DFT results

amorphous SiO2 of ordinary density, built by bond switching, one HCl molecule, at one cell's lowest site, centred 3.26 Å from the nearest atom of the undisturbed glass, closest contact H to O 2.01 Å by PBE0-D3(BJ) on r2SCAN+rVV10 geometries (remark: not checked against measurements; the glass is a bond-switching model) => solution energy E_sol (gas-phase reference, negative = bound) -0.46 eV
the reaction Ru(cyclo[CH2CHCHCHCHCH])(PhEt)* → Ru(PhEt)* + cyclo[CH2CHCHCHCHCH]* on Ru(10-11), PhEt: ethylbenzene by harmonic transition-state theory on optB88-vdW//rev-vdW-DF2 (remark: the same calculation in rev-vdW-DF2 missed its lab check on barriers; an adsorbate's ring lies on the surface, and has nearly left its metal; the saddle is mainly another motion than the bond's breaking) => log10 k_fwd (s⁻¹) at 200 °C 10.2, log10 k_fwd (s⁻¹) at 300 °C 10.7, log10 k_fwd (s⁻¹) at 400 °C 11.1
Ga2O3 in the amorphous phase, O atom (bonded to 3 Ga; 2.45 Å from the defect) at an O vacancy (charge +2; the missing O was bonded to 3 Ga; nearest metals Ga at 1.8 Å, Ga at 2.1 Å, Ga at 2.4 Å, Ga at 2.8 Å and Ga at 3.3 Å) by DFT (r2SCAN) (remark: not checked against measurements; a learned potential made the glass; the structure isn't a minimum in HSE06; includes a lasting rearrangement of the glass; without the cell's charged background, about 0.2 eV higher per unit of positive charge; with the core hole its sign may differ) => O 1s binding energy shift in the initial-state approximation, relative to the O mean in the pristine film 0.02 eV, initial-state chemical shift of the O 1s XPS binding energy from the same atom's defect-free value 0.01 eV
amorphous multicomponent oxide with In, Ga and Zn cations in a mole ratio of 1:3:6, In atom (bonded to 5 O; 3.17 Å from the defect) at an O vacancy holding two H (charge +2; as one H on metal and a hydroxyl; the missing O was bonded to 3 In and 1 Zn; nearest metals In at 2.2 Å, In at 2.4 Å, Zn at 2.5 Å, In at 3.1 Å and In at 3.2 Å) by DFT (r2SCAN) (remark: not checked against measurements; a learned potential made the glass; without the cell's charged background, about 0.2 eV higher per unit of positive charge; with the core hole its sign may differ) => In 1s binding energy shift in the initial-state approximation, relative to the In mean in the pristine film 0.08 eV, initial-state chemical shift of the In 1s XPS binding energy from the same atom's defect-free value 0.20 eV
otherwise H-covered Si(110), band of the bend of SiH bonded to three Si (the lower in wavenumber of 2 such; 2 modes per cell) at the reacting site after the step Ge2H6(g) → GeH3* + GeH3* (at two bonded surface atoms (bare Ge and bare Ge)), 1.3 nm² cell by r2SCAN+rVV10 (remark: the product may have lower forms) => ω_harm (intensity-weighted mean) 616 cm⁻¹, harmonic wavenumber with deuterium substituted for hydrogen 463 cm⁻¹
amorphous multicomponent oxide with In, Ga and Zn cations in a mole ratio of 10:1:1, In atom (neighbours O at 2.16, 2.16, 2.18, 2.19, 2.27 and 2.42 Å; nearest metal In at 3.22 Å; 6.21 Å from the defect) at an O vacancy holding one H (charge 0; as H on metal; the missing O was bonded to 2 In and 1 Ga; nearest metals Ga at 2.1 Å, In at 2.4 Å, In at 2.8 Å, In at 3.2 Å and In at 3.5 Å) by LAK on r2SCAN geometries (remark: not checked against measurements; a learned potential made the glass; it may ionize in a larger cell; the isotropic part lacks core polarization; this form is never the stable one in HSE06) => ¹¹⁵In isotropic hyperfine coupling constant 86.0 MHz, ¹¹⁵In hyperfine coupling tensor principal component (smallest in magnitude) 84.0 MHz, second-strongest principal hyperfine coupling to the indium-115 nucleus 84.0 MHz, largest-magnitude principal value of the ¹¹⁵In hyperfine tensor 92.0 MHz
reaction Ni(tmeda)Cl2* → NiCl2* + tmeda* on Al/Ni-terminated NiAl(110) precovered with 7.3 CH3 per nm², 1.64 nm² cell, tmeda: tetramethylethylenediamine by harmonic transition-state theory on RPBE//rev-vdW-DF2 (remark: any barrier to entering the layer is left out; DFT didn't follow the whole path; may be too fast, as any rise to the separated fragments isn't counted; may be bound too weakly, as this method favours another spin) => log10 of the reactive sticking probability at 300 °C, assuming no blocking by the layer -20.3
aqueous ClO⁻ oxidation of the corner SiF-Si bond on an H-terminated Si10 cage representing Si(111), stepwise oxidation mechanism, 3 additional explicit waters, etchant concentration 1 mol/L by LC-ωPBE-D3(BJ)/SMD//B3LYP-D4 (remark: this method missed its lab check; the change with temperature is unreliable; the vibrations don't confirm a saddle; only the oxidant's O transfer was searched, and its Cl transfer may be much faster) => log10 of the reaction rate per bond in 1/s from the Eyring equation at 80 °C with 1 M etchant 3.5
NH2 on As-dimer-terminated GaAs(100)-(2×2) with an H coverage of one per dimer, coverage 0.78 per nm², reacted: NH3 (with H from the surface, unbound) by RPBE-D3//r2SCAN+rVV10 (remark: not checked against measurements; other products may be lower) => adsorption energy of the reacted state relative to the gas-phase molecule (negative if exothermic) -2.08 eV
amorphous oxide of In and Ga in the atomic ratio 3:1, In atom (neighbours O at 2.09, 2.18, 2.21, 2.34 and 2.43 Å; H at 1.74 Å; nearest metal Ga at 3.11 Å; 1.74 Å from the defect) at interstitial H (charge -1; as H on metal; nearest metals In at 1.7 Å, In at 2.1 Å, In at 2.9 Å, Ga at 3.0 Å and In at 3.6 Å) by HSE06 on r2SCAN geometries (remark: such values missed their lab check, which had only other elements; a learned potential made the glass; usually not the lowest form at this charge; includes a lasting rearrangement of the glass) => ¹¹⁵In quadrupolar coupling constant C_Q -249 MHz, asymmetry parameter η of the electric field gradient tensor 0.35
Al3 Nb1 (I4/mmm, No. 139), D0₂₂ lattice compressed along [001] under uniaxial stress, transverse and shear stresses relaxed by DFT (r2SCAN) => ΔV/V0 at a compressive strain of 12% -6.4 %, ΔV/V0 at a compressive strain of 14% -6.5 %, ΔV/V0 at a compressive strain of 16% -6.3 %
vacancy on the Si site near the SiO2-on-4H-SiC(1-100) interface, 3.8 Å inside the 4H-SiC as measured from interface 2, site with 4 bonds to C by TASK (remark: one site in one model; one charge is only metastable; the same calculation in HSE06 missed its lab check) => thermodynamic charge-state transition energy (-3/-4) measured from the valence band top of 4H-SiC 3.00 eV